Simulation summary

With rev-vdW-DF2, we obtain for a parallel bilayer of CdI2-type ZnCl2 on PtS2 in AbC AbC stacking (sites lettered from the bottom, anions in capitals, strained to a common lattice) (remark: not checked against measurements) a calculated electronic band gap of 1.73 eV. Calculations on subsurface O migration toward the (10-10) surface of Ru (1.4 × 10¹⁴ O atoms/cm², migration from the most favorable site 2.15–4.3 Å deep to the most favorable one no deeper than 2.15 Å) with BEEF-vdW on rescaled rev-vdW-DF2 geometries (remark: not checked against measurements; not the effective barrier, as the route passes a lower minimum that would trap the atom) yield a transition-state energy relative to the initial state, excluding zero-point energy of 1.37 eV. With PBEsol on r²SCAN geometries, we obtain for Ag replacing Hf in B2Hf (space group P6/mmm, no. 191) (remark: not checked against measurements; may not be converged with the cell's size) a defect formation energy of dissolved Ag, chemical potentials fixed by bulk Ag and bulk Hf of 6.02 eV. Calculations on an O atom (neighbours Ga at 1.91 Å (which has 5 O), Ga at 1.96 Å (4 O), Ga at 1.97 Å (5 O), Ga at 2.14 Å (4 O)) in Ga2O3 in the amorphous phase (quenched sample no. 5, free of defects, convolved with a 1 eV broadening function, energies calibrated on the observed peak of ZnO) with r²SCAN with half a core hole (remark: not checked against measurements; a learned potential made the glass) yield an O K-edge σ_abs at peak 1 of 3 of 1.59 Mb, a maximum cross-section σ_max of O K-edge absorption peak 2 of 3 of 1.35 Mb and a peak absorption cross section σ_peak at the oxygen K edge (3rd peak out of 3) of 0.41 Mb. Calculations on a regular Si-Si bond with added OH near the interface of Si4O5N2 on Si(001) (depth in Si = 1.0 Å, relative to interface 1) with HISS (remark: one site in one model; shallow levels aren't counted; a lower structure may be missing; the defect moves or rebonds away from this site) yield an equilibrium trap charge state with EF at Ev of Si of 1 e and a q(EF = EC), Si of -1 e. Calculations on MeOH adsorbed on bare WC(0001), ending in W (coverage 1.14 per nm², intact) with vdW-DF2 (remark: the same calculation in r2SCAN+rVV10 missed its lab check) yield an E_ads (negative for stable adsorption) of -0.71 eV. With rev-vdW-DF2, we obtain for B incorporated interstitially just under the mixed Si–Ti termination of TiSi(210) (axes b < c < a, 1.0 B atoms/nm², most stable site 2.15 to 4.3 Å deep) a height of B relative to the top atomic plane of the clean surface of -3.93 Å, a shortest B–Si distance of 1.98 Å, a shortest B–Ti distance of 2.11 Å and a partial charge on B from Bader analysis of -1.74 e. With r2SCAN meta-GGA, we obtain for a Zn atom (bonded to 4 O; 3.18 Å from the defect) at interstitial H (charge -1; as H on metal; nearest metals Zn at 1.6 Å, Ga at 2.9 Å, Zn at 3.0 Å, Zn at 3.2 Å and Ga at 3.4 Å) in amorphous GaZnO_x (Ga/Zn = 1/2) (remark: such values missed their lab check; a learned potential made the glass; usually not the lowest form at this charge) a ⁶⁷Zn quadrupolar coupling constant C_Q of 15.1 MHz and a quadrupole asymmetry parameter η of 0.59. Calculations on a defect pair of Si replacing As and a Ga vacancy defect in AsGa (charge -1, spin 1/2, about Cs symmetry, nucleus: As with 4 Ga at 2.45 to 2.47 Å, 4.0 Å from the atom with the most spin) with r²SCAN on HSE06 geometries (remark: this charge is never the stable one) yield a CQ(⁷⁵As) of 15.0 MHz and a spin-up minus spin-down electron count in the atom's Voronoi cell of 0.040 electrons. With r²SCAN+rVV10, we obtain for the band of the bend of CH bonded to two C and Mo (the 5th highest in wavenumber of 6 such; one mode per cell) at the reacting site after the step aniline → NHPh* + H* (aniline dissociates at a bond to H) on bare (110)-oriented Mo (computational cell 1.1 nm² in area) (remark: such values missed their lab check in r2SCAN+rVV10; the product may have lower forms) a harmonic vibrational wavenumber ν̃ of 822 cm-1. Calculations on an O atom (bonded to 3 In at 2.02 to 2.12 Å) in amorphous InGaO_x (In/Ga = 1/2) (quenched sample no. 3, free of defects) with r2SCAN meta-GGA (remark: such values missed their lab check; a learned potential made the glass) yield an oxygen-17 quadrupolar coupling C_Q of 5.74 MHz and a quadrupole asymmetry parameter η of 0.46. Calculations on an O atom (bonded to 1 In and 2 Ga; 3.48 Å from the defect) at interstitial H (charge +1; as a hydroxyl; nearest metals Zn at 2.4 Å, In at 2.6 Å, Zn at 2.8 Å, Ga at 3.2 Å and Ga at 3.4 Å) in amorphous 3:2:1 indium-gallium-zinc oxide with r2SCAN meta-GGA (remark: not checked against measurements; a learned potential made the glass; without the cell's charged background, about 0.2 eV higher per unit of positive charge; with the core hole its sign may differ) yield an initial-state contribution to the O 1s binding energy shift from the average over O atoms in the defect-free film of 0.62 eV and an initial-state oxygen 1s core-electron binding energy minus that of the same atom without the defect of 0.18 eV. With r²SCAN+rVV10, we obtain for the reaction O-SnI3* + H2O → O-SnI2(OH)* + HI (co-reactant's ligand exchange; following O-H* + SnI4 → O-SnI3* + HI; the grafted Sn is bonded to one O and one OH of the surface) on hydroxylated rutile SnO2(110), with 4.7 terminal OH and 4.7 bridging OH per nm² (simulation box cross-sectional area: 1.29 nm2) (remark: sensitive to the slab's thickness) a post-reaction bond distance R(Sn-O) of the newly formed bond of 1.97 Å. With r2SCAN meta-GGA, we obtain for a freestanding (111) thin film (t = 0.71 nm) of Au (space group Fm-3m, no. 225) (3-atomic-layer slab, ordered Cl adsorption on the top side at a coverage of 6.8 × 10¹⁴ atoms/cm²) (remark: this method missed its lab check on elements' work functions) a mean work function φ (upper and lower surfaces) of 5.77 eV. Calculations on a defect pair of Si replacing Y and an O vacancy defect in cubic O3Y2 (space group Ia-3, no. 206) (net charge -1, at the Y lattice position having 6 O atoms 2.25 to 2.33 Å away) with r2SCAN meta-GGA (remark: such values missed their lab check) yield an O 1s EB(defective) − EB(pristine) in the initial-state picture for an atom 3.7 Å from the defect centre of -0.09 eV, an O 1s EB(defective) − EB(pristine) in the initial-state picture for an atom 4.3 Å from the defect centre of -0.25 eV and an O 1s EB(defective) − EB(pristine) in the initial-state picture for an atom 4.7 Å from the defect centre of -0.26 eV. Calculations on S hopping between interstitial positions in Al3Nb (space group I4/mmm, no. 139) (approximately isotropic, value for the fastest direction, S2 gas at 1 bar, hypothetical dilute solid solution with no compound phases) with RPBE + harmonic transition-state theory on rescaled r²SCAN geometries and vibrations (remark: not checked against measurements; reaching this path from the most stable site may cost more) yield a log₁₀[Φ/(atoms m⁻¹ s⁻¹)] at 100 °C of -40.3, a log₁₀[Φ/(atoms m⁻¹ s⁻¹)] at 400 °C of -14.5 and a log₁₀[Φ/(atoms m⁻¹ s⁻¹)] at 800 °C of -2.3. Calculations on the In primary knock-on atom (PKA) in As2GaIn (CuAu-type ordered zincblende, As_4 first-neighbour shell, 144 atoms, T = 0 K, direction [0.59 -0.24 1] at 47° to the closest bond, passing 1.1 Å from the As atom 4.7 Å ahead, one MD run with a 13.1 eV recoil) with r²SCAN molecular dynamics yield a number of arsenic vacancies remaining of 0.00, a number of gallium vacancies remaining of 0.00, a number of indium vacancies remaining of 1, a final count of defect atoms (interstitials + shifted atoms + antisites) of 2, a number of atoms relocated to another lattice site of their own species of 0.00 and a final displacement of the primary knock-on atom of 4.1 Å. Calculations on a defect pair of Ti replacing Zr and an O self-interstitial in baddeleyite (O2Zr) (q = -2) with r2SCAN meta-GGA (remark: such values missed their lab check, which had only other elements) yield a Zr 3d EB(defective) − EB(pristine) in the initial-state picture for an atom 2.1 Å from the defect centre of -0.21 eV, a Zr 3d EB(defective) − EB(pristine) in the initial-state picture for an atom 2.3 Å from the defect centre of -0.48 eV and a Zr 3d EB(defective) − EB(pristine) in the initial-state picture for an atom 3.7 Å from the defect centre of -0.39 eV. Calculations on a defect pair of C replacing N and P replacing Si in N2OSi2 (space group Cmc2_1, no. 36) (charge +1, spin 1/2, about C1 symmetry, nucleus: Si with 1 O at 1.62 Å, 2 N at 1.71 to 1.72 Å and 1 C at 1.83 Å, 1.83 Å from the atom with the most spin, mean of 2 alike) with HSE06 hybrid DFT (remark: the isotropic part lacks core polarization) yield an A_iso(²⁹Si) of 33.6 MHz and a ²⁹Si anisotropic HFCC A_aniso (A∥ = A_iso + 2A_aniso) of 0.91 MHz. Calculations on an O atom (neighbours In at 2.08 Å (which has 5 O), Zn at 2.11 Å (4 O), In at 2.20 Å (5 O), In at 2.36 Å (6 O); 2.85 Å from the defect) at an O vacancy (charge 0; the missing O was bonded to 2 In and 1 Zn; nearest metals Zn at 1.7 Å, In at 2.1 Å, In at 2.5 Å, Zn at 2.7 Å and In at 3.0 Å) in amorphous InZnO_x (In/Zn = 5/1) with r2SCAN meta-GGA (remark: such values missed their lab check; a learned potential made the glass; it may ionize in a larger cell) yield an oxygen-17 quadrupolar coupling C_Q of 3.53 MHz and a quadrupole asymmetry parameter η of 0.65. With r2SCAN meta-GGA, we obtain for W substituting for Mo at the coincidence interface of tetragonal MoSi2(110) with Ti-terminated TiN(111) (interfacial solute density of one atom per 0.71 nm², 4:9 surface cells in coincidence at 0.1°, TiN side strained by 0.9% and 0.6%) (remark: this method missed its lab check; an idealized interface, with no sites tried inside the TiN; the conductor would break within itself first) a ΔW_sep per solute atom (Rice-Wang), solute on the MoSi2 fracture surface, negative for embrittlement of 0.05 eV and a change in ideal work of separation per unit area on solute segregation, solute remaining on the MoSi2 surface of 0.01 J/m2. Calculations on NZr (space group Fm-3m, no. 225) (under (110)[001] shear, all other stress components relaxed) with r2SCAN meta-GGA yield a normal strain εn across the shear plane at γ = 21% of -0.5 %, a normal strain εn across the shear plane at γ = 24.5% of -0.7 %, a normal strain εn across the shear plane at γ = 28% of -0.9 % and a normal strain εn across the shear plane at γ = 31.5% of -1.2 %. Calculations on a Zn atom (bonded to 3 O and 1 H; to 4 O without the defect; 1.67 Å from the defect) at an O vacancy holding one H (charge +1; as H on metal; the missing O was bonded to 1 Ga and 3 Zn; nearest metals Zn at 2.0 Å, Zn at 2.2 Å, Ga at 2.3 Å, Zn at 2.7 Å and Zn at 3.3 Å) in amorphous In-Ga-Zn oxide (In:Ga:Zn = 2:1:2) with HSE06 on r²SCAN geometries (remark: such values missed their lab check; a learned potential made the glass) yield a ⁶⁷Zn quadrupolar coupling constant C_Q of -16.6 MHz. Calculations on a Zn atom (neighbours O at 1.88, 1.97 and 2.10 Å; H at 1.64 Å; nearest metal Zn at 2.64 Å; 1.61 Å from the defect) at an O vacancy holding one H (charge +1; as H on metal; the missing O was bonded to 1 Ga and 3 Zn; nearest metals Zn at 1.6 Å, Ga at 2.3 Å, Zn at 2.5 Å, Ga at 3.0 Å and Zn at 3.2 Å) in amorphous 1:3:6 indium-gallium-zinc oxide with HSE06 ΔSCF on r²SCAN geometries (remark: not checked against measurements; a learned potential made the glass; without the cell's charged background, about 0.2 eV higher per unit of positive charge) yield a Zn 2p binding energy relative to the average for zinc in the defect-free film of 0.25 eV.